formula & case & theory & remark & result \\
\hline
amorphous SiO2 with 4.1 OH per nm² & band of the bend of CH bonded to two C (the 4th highest in wavenumber of 6 such; 2 modes per cell) at the reacting site after the step O-H* + SiPh(OMe)3 → O-SiPh(OMe)2* + MeOH, 1.5 nm² cell & PBEsol & not checked against measurements; one small patch, and a learned potential made the glass; the product may have lower forms & IR band intensity per simulation cell (electric field along the surface normal) 1.7 km/mol \\
clean Si(001)-2×1 & band of the antisymmetric Si-H stretch of SiH2 bonded to C and Si (one mode per cell) at the reacting site after the step Si2H6(g) → Si2H5* + H* (at the two atoms of one dimer (bare Si and bare C)), 2.4 nm² cell & PBEsol & not checked against measurements; the product may have lower forms; rough, from few k-points & in-plane IR intensity per cell (x + y) 140 km/mol \\
hydroxylated (0001) surface of α-Al₂O₃ at a bridging OH coverage of 15.3 nm⁻² & band of the O-H stretch of weakly hydrogen-bonded OH bonded to two Al and Mo (one mode per cell) at the reacting site after the step O-H* + O-MoF5* → (O)2MoF4* + HF (earlier: MoF6 binds at O-H and loses F as HF), lateral cell size 1.4 nm² & PBEsol & not checked against measurements; the product may have lower forms & IR band intensity per simulation cell (electric field along the surface normal) 0.9 km/mol \\
bare beta-Si₃N₄ (0001) & band of the rock of CH3 bonded to C (mixed with the rock of CH3 bonded to N; rock of CH2 bonded to C and N; the highest in wavenumber of 4 such; 2 modes per cell) at the reacting site after the step Hf(NEtMe)4 → Hf(NEtMe)3* + NEtMe*, lateral cell size 1.5 nm² & rev-vdW-DF2 & not checked against measurements; the product may have lower forms & IR band intensity per simulation cell (electric field along the surface normal) 5.5 km/mol \\
Ge(100)-(2×1) with the dangling bond of each dimer atom saturated by H & band of the antisymmetric C-H stretch of CH2 bonded to C and N (2 modes per cell) at the reacting site after the step Ge-H* + Hf(NEtMe)4 → Ge-Hf(NEtMe)3* + HNEtMe, lateral cell size 1.3 nm² & PBEsol & not checked against measurements; the product may have lower forms & IR band intensity per simulation cell (electric field along the surface normal) 21 km/mol \\